Calculated properties

Q: What does r2SCAN+rVV10 give for GeSiC3 (R-3m, #166)?
A: The lowest ω_opt(Γ) (< 0 if imaginary) is 115.9 cm-1.

Q: What does hybrid DFT (HSE06) give for potassium azide (KN3) (R-3m, #166) (+4.5% shear strain between [1-100] and [11-20])?
A: The calculated band gap E_g is 5.42 eV.

Task: estimate the hybrid DFT (HSE06) result for Mg2CdO3 (P-3m1) (at 6 GPa).
Answer: calculated minimum vertical band gap 4.006 eV

Q: What does DFT (r2SCAN) give for Hf2InGa (P4/mmm, #123)?
A: The E_f is -0.37 eV/atom.

Task: estimate the BLYP result for V3Ir5 (Amm2) (remark: doubtful: it includes the strain energy of another functional's geometry).
Answer: E_f -0.44 eV/atom

Task: estimate the DFT (r2SCAN) result for BaIn2Te3Se (C2).
Answer: V/N 37.0 Å^3/atom

Task: estimate the hybrid DFT (HSE06) result for ZrZnIn (P63/mmc) (remark: doubtful: it includes the strain energy of another functional's geometry).
Answer: E_f -0.15 eV/atom

Task: estimate the hybrid DFT (HSE06) result for Pt4ZnCuAl2 (Cmmm, #65).
Answer: V/N 14.0 Å^3/atom

Task: estimate the PET-OMat-S (machine-learned potential) result for MnPd5 (P-62m, #189) (+4.5% shear strain between [1-100] and [11-20]) (remark: not the ground state).
Answer: strain energy E_s 4.354 meV/atom and shear component of the stress tensor 1.687 GPa

Task: estimate the DFT (PBEsol) result for Ti2MoZn3 (P4/mmm, #123).
Answer: electronic DOS in a window of about ±0.2 eV centered on the Fermi energy 0.833 states/eV per atom, free-carrier plasma energy averaged over all directions 4.594 eV, basal-plane Drude plasma energy ħω_p 5.192 eV, c-axis Drude plasma frequency 3.066 eV, direction-averaged ρλ 9.301 10⁻¹⁶ Ω m² and bulk resistivity × MFP, basal plane 7.699 10⁻¹⁶ Ω m²

Task: estimate the PET-OMAD-S (machine-learned potential) result for Cd3Cu (P4/mmm, #123).
Answer: modulus of rigidity (Hill average) 24.38 GPa, Young's modulus E in the Hill approximation 65.95 GPa, C11 112.2 GPa, C12 80.75 GPa, C13 46.56 GPa and C33 105.7 GPa

Task: estimate the vdW-DF3-opt1 result for K2NaGaI4 (P2/m, #10).
Answer: calculated minimum vertical band gap 3.043 eV

Task: estimate the DFT (LDA) result for ZrTiTe4 (C2/m, #12) (remark: without LO-TO splitting).
Answer: highest Γ-point phonon frequency 253 cm-1

Q: What does WC give for molybdenum hemicarbide (Mo2C) (P-3m1, #164)?
A: The electronic DOS in a window of about ±0.4 eV centered on the Fermi energy is 0.553 states/eV per atom.

Task: estimate the DFT (PBEsol) result for In5AlAs6 (P3m1, #156) (-2.25% uniaxial strain along [1-100], other dimensions held).
Answer: strain energy E_s 4.067 meV/atom and uniaxial normal stress (compression negative) -2.192 GPa

Q: What does N12-SX give for CoSn4 (Ccce, #68)?
A: The electronic DOS in a window of about ±0.4 eV centered on the Fermi energy is 0.294 states/eV per atom.

Q: What does PBEsol+SOC give for Zr3PdZn2 (P4mm, #99) (remark: doubtful: it includes the strain energy of another functional's geometry)?
A: The E_f is -0.37 eV/atom.

Task: estimate the TPSS result for CaMgGe (P4/nmm, #129) (remark: doubtful: it includes the strain energy of another functional's geometry).
Answer: E_f -0.60 eV/atom

Task: estimate the DFT (r2SCAN) result for Ga2At3 (I41/amd, #141) (-1.5% biaxial strain in the (110) plane).
Answer: lowest ω_opt(Γ) (< 0 if imaginary) -44.76 cm-1

Q: What does GAM give for LaYO2 (R-3m, #166)?
A: The lowest ω_opt(Γ) (< 0 if imaginary) is 91.06 cm-1.

Q: What does DFT (r2SCAN) give for Ag4Cu (I4/mmm, #139)?
A: The E_f is 0.05 eV/atom.

Task: estimate the hybrid DFT (HSE06) result for FeCo2Ni5 (P2/m).
Answer: V/N 11.4 Å^3/atom

Q: What does DFT (PBEsol) give for AlInSiS (Cc, #9)?
A: The V/N is 24.0 Å^3/atom.

Task: estimate the TM result for LaAuO2 (R-3m, #166) (at 4 GPa).
Answer: V/N 18.6 Å^3/atom